DFT results

Q: What does v2-sregTM give for Sc2CS [R-3m, no. 166]?
A: The density of states within about 0.4 eV of the Fermi level is 0.068 states/eV per atom.

Task: estimate the HSE result for CuAuSi2 [P2/m, no. 10].
Answer: density of states within about 0.4 eV of the Fermi level 0.119 states/eV per atom

Q: What does GGA-PBEsol give for an I-for-Se substitution (I(Se)) (site 3 of 3) in La6GeSe5 [C2/m, no. 12] (sublattice concentration 1/15)?
A: The density of states within about 0.4 eV of the Fermi level is 0.534 states/eV per atom.

Q: What does HSE give for a Sn-for-Ti substitution (Sn(Ti)) in baddeleyite-type TiO2 (sublattice concentration 1/8)?
A: The lattice constant a is 4.849 Å, the lattice constant b is 4.856 Å, the lattice constant c is 5.121 Å, the mean distance from the doped site to its 7 nearest neighbours is 2.097 Å and the change in volume per atom is 3.378 %.

Q: What does HSE give for the (100) surface of Sr2CaZn9 [C2/m] (9.0 Å film) (remark: doubtful: it includes the strain energy of another functional's geometry)?
A: The surface energy is 0.62 J/m2.

Task: estimate the GGA-PBEsol result for the AuMgCa2(110) surface [P4/mmm, no. 123] (7.6 Å thick).
Answer: surface energy 0.67 J/m2

Task: estimate the DFT-LDA result for the (001) surface of Y4CoPd [C2/c] (7.6 Å film) (remark: doubtful: it includes the strain energy of another functional's geometry).
Answer: surface energy 1.24 J/m2

Task: estimate the r²SCAN+SOC result for Ir2CuZn5 [I4/mmm] (remark: doubtful).
Answer: density of states within about 0.4 eV of the Fermi level 0.328 states/eV per atom